A neutral vacant Ge site (site 2 of 3) in La2PdCu3Ge4 (No. 115) (supercell size: 30 atoms, reference: pure elements) was studied in r2SCAN+SOC (remark: doubtful: it includes the strain energy of another functional's geometry), where its defect formation energy equals 1.08 eV. Within vdW-DF3-opt2, a substitutional Ti impurity at the Sc site in ScRhGe (No. 62) (1-in-8 replacement) (remark: doubtful: it includes the strain energy of another functional's geometry) is found to have an energy of substitution of 0.80 eV. Mn substituting for Li (11-fold site) in Li4CaSb2 (R-3m) (1 in 28) was studied in SCAN0 (remark: doubtful: the k-mesh, or the interpolation on it, may be too coarse), where its computed widest DOS gap near the Fermi level EF equals 0.890 eV and its total spin magnetic moment of the cell equals 4 Bohr magnetons. A neutral vacant Br site in CsScCdBr6 (No. 149) (27 atoms per supercell) was studied in HSE06, where its computed widest DOS gap near the Fermi level EF equals 3.642 eV, its computed energy gap between occupied and unoccupied states equals 0.589 eV, its total spin magnetic moment of the cell equals 1 Bohr magnetons and its maximum spin magnetic moment on a single atom equals 0.625 Bohr magnetons.